| Compound | Space group | Theory | Formation energy per atom [eV per atom] |
|---|---|---|---|
| MgB2Se4 | I4/m, tetragonal | HSE | -0.44 |
| Fe4Co3Ni | I4/mmm, tetragonal | GGA-PBEsol | 0.01 |